{"formula": "amorphous Al2O3 surface at a coverage of 7.2 OH per nm²", "case": "surface O atom (bonded to H and Al, and to Si of the adsorbate; 0.5 Å below the adsorbate-free surface's top heavy atom) beside intact adsorbed SiBr4, surface coverage 0.90 nm⁻²", "xc": "r2SCAN ΔSCF on r2SCAN+rVV10 geometries", "remark": "its lab check passed, but had no case like this; one small patch, and a learned potential made the glass; the surface is metastable, as it has a lower form; at best metastable, as a reacted form is lower", "O 1s XPS binding energy referred to the vacuum level of the surface before adsorption and calibrated to a single measured peak [eV]": 538.32, "O 1s BE shift from the substrate signal [eV]": 2.28, "O 1s initial-state shift vs. the substrate line [eV]": 2.00, "final-state contribution to the O 1s core-level shift relative to the substrate peak [eV]": 0.28}
{"formula": "single N-for-O substitution in an amorphous oxide with cation composition In:Ga:Zn = 3:1:1", "case": "in place of an O atom that had two Zn neighbors at 1.91 and 1.94 Å and one In neighbor at 2.10 Å", "xc": "DFT (r2SCAN)", "remark": "a learned potential made the glass; not checked against measurements, and a related check on crystals missed; the RPA puts such levels lower in energy; one site in one model; may include the glass's own relaxation; includes a lasting rearrangement of the glass; in a larger cell the conduction band may take its electrons", "transition level ε(+/-) measured down from the CBM [eV]": 0.35}